Computed values

Compound, Space group, Case, Method, Remark, Result
polar Pca2₁ Hf0.5Zr0.5O2 containing Y on 6.25% of cation sites together with compensating O-site vacancies on 1.56% of O sites, -, "(001) film, -1% biaxial strain, one Hf15Zr15Y2O63 SQS", r²SCAN+rVV10, not checked against measurements, mean static permittivity (at fixed strain) 22.1; static permittivity normal to the film (at fixed strain) 24.3; mean optical permittivity 4.82; static permittivity along the long axis a (at fixed strain) 19.2; static permittivity along b (at fixed strain) 22.9; static permittivity along the polar axis c (at fixed strain) 24.3
the Σ39 (752)[-111] symmetric tilt grain boundary in fcc Ir, -, -, PBEsol with spin–orbit coupling + Landauer transport, the same calculation in r2SCAN missed its lab check, specific resistance 0.663 fΩ m²; mean electron reflection probability 56.0 %; Landauer conductance per area 0.8443 ×10¹⁵ S/m²
W5Si3, I4/mcm, "jump of one host Si atom into a neighboring Si vacancy, 2.47 Å jump with fractional vector 0, 0, -0.5, from the 4a Si site to an equivalent one", r²SCAN + a wind-force scattering model, this method missed its lab check; its sign is often wrong in transition metals, "electron-wind coefficient K, the wind's effective charge times the resistivity (negative if pushed along the electron flow) (current along the jump) 27 μΩ cm"
gas-phase reaction RhCl(CO)2 + N2H4 → Rh(NH2NH)(CO)2 + HCl, -, -, PW6B95-D3(BJ)//ωB97X-D3(BJ), the same calculation in ωB97M-V missed its lab check on activation energies, "transition-state enthalpy at 298 K (relative to the separated reactants, singlet path, step 1 of 2) -54.4 kJ/mol"
zinc-blende SiGe, F-43m, "N on Si's site, an ordered alloy, charge 0, Td symmetry, atom: the defect's N, with 4 Ge as neighbours", PBEsol at r²SCAN's lattice, the cell may be too small; may depend on the cell's size and k-points, "single-atom (Einstein) wavenumber (stiffest axis, with all other atoms held) 361 cm-1"
HfAl, Cmcm, "vacancy-mediated Al self-diffusion jump, 2.62 Å hop along (0, 0.14, 0.5) in fractional coordinates", RPBE + a wind-force scattering model, the same calculation in r2SCAN missed its lab check; its sign is often wrong in transition metals, "electron-wind coefficient K, the wind's effective charge times the resistivity (negative if pushed along the electron flow) (current along the jump) -83 μΩ cm"
an isolated pair of neutral He and Hf atoms, -, "lowest electronic state found, relative to the separate atoms", scalar-relativistic MP2, "not checked against measurements; lacks spin-orbit coupling, which matters here", interaction energy (1.2 Å apart) 8.868 eV; interaction energy (1.3 Å apart) 5.680 eV; interaction energy (1.4 Å apart) 3.644 eV; interaction energy (1.5 Å apart) 2.368 eV; interaction energy (1.6 Å apart) 1.584 eV; interaction energy (1.8 Å apart) 0.827 eV
clean monoclinic HfO2(-111) surface, -, "surface Hf atom (bonded to 6 O, and to N of the adsorbate; 0.8 Å below the adsorbate-free surface's top heavy atom; one of 2 alike) beside intact adsorbed Hf(NEtMe)4, areal coverage of 0.76 per square nanometer", PBEsol ΔSCF on r²SCAN+rVV10 geometries, "its lab check passed, but had no case like this; its calibration, in a metal, may not carry over; less sure for a transition metal in a compound", "core-level Hf 4f7/2 binding energy (from the vacuum level of the adsorbate-free surface, calibrated to one measured line) 21.00 eV"
Hf, P63/mmc, "Cu migration by the vacancy mechanism, on Hf's site, paired with a vacancy of Hf", r²SCAN, -, magnetic moment of Cu (at the transition state) 0.0 μB; relaxation volume (at the transition state) -14.6 Å³; shortest Cu-Hf distance (at the transition state) 2.61 Å
gaseous RuCl(OH)⁺, -, "quartet, cation of: chloro(hydroxo)ruthenium", r²SCAN-D4//ωB97X-D3(BJ), -, electronic energy of the sextet relative to the quartet 0.23 eV
a-In-Ga-O (cation ratio In:Ga = 3:1), -, hydroxyl's H at interstitial H (charge +1), LAK on r²SCAN geometries, "such values missed their lab check, which had only other elements; a learned potential made the glass; some sites aren't minima in HSE06; some sites include a lasting rearrangement of the glass", size of the quadrupole coupling C_Q of ²H (mean over 16 sites) 0.231 MHz; size of the quadrupole coupling C_Q of ²H (lowest of 16 sites) 0.135 MHz; size of the quadrupole coupling C_Q of ²H (highest of 16 sites) 0.288 MHz; scatter (1σ) of the size of the quadrupole coupling C_Q of ²H (over 16 sites) 0.042 MHz; size of the quadrupole coupling C_Q of ²H (mean over the 4 sites where its O is bonded to 2 In and 1 Ga) 0.213 MHz; size of the quadrupole coupling C_Q of ²H (mean over the 9 sites where its O is bonded to 3 In) 0.229 MHz
TiNi2Cu, Pmmn, "relaxed using the r2SCAN functional, a the shortest axis and b the longest", HSE06, -, ballistic conductance per area (across the (111) plane) 0.618 ×10¹⁵ S/m²
reaction 2 RuCp2(g) + 3 SiHCl3(g) + 13 H2(g) → Ru2Si3(s) + 10 C2H4(g) + 9 HCl(g), -, -, rev-vdW-DF2, "this method missed its lab check, putting depositions too far uphill", electronic reaction energy 3.26 eV; reaction free energy with each gas at 1 bar (200 °C) 2.12 eV; reaction free energy with each gas at 1 bar (300 °C) 1.60 eV; reaction free energy with each gas at 1 bar (400 °C) 1.12 eV
the reaction Al(N(CH3)2)2(acac)* → Al(N(CH3)2)2* + acac* on Al/Co-terminated CoAl(110), -, acac: acetylacetonate, RPBE//rev-vdW-DF2, -, energy of the transition state relative to the gas-phase reactant 1.00 eV
an isolated pair of neutral Pd and Re atoms, -, "lowest electronic state found, spin-unrestricted", scalar-relativistic r²SCAN, -, net number of unpaired spins (1 Å apart) 3; net number of unpaired spins (1.2 Å apart) 1; net number of unpaired spins (1.3 Å apart) 1; net number of unpaired spins (1.4 Å apart) 1; net number of unpaired spins (1.5 Å apart) 1; net number of unpaired spins (1.6 Å apart) 3
gaseous In(CH2tBu)Cl2⁺, -, "doublet, cation of: dichloro(neopentyl)indium", ωB97X-D3(BJ), the ion is at best metastable, Hirshfeld charge on the In atom 0.74 e; Hirshfeld charge on the neopentyl ligand 0.48 e; Hirshfeld charge on each Cl atom -0.12 e; Hirshfeld spin population on the In atom 0.14; Hirshfeld spin population on the neopentyl ligand 0.70; Hirshfeld spin population on each Cl atom 0.07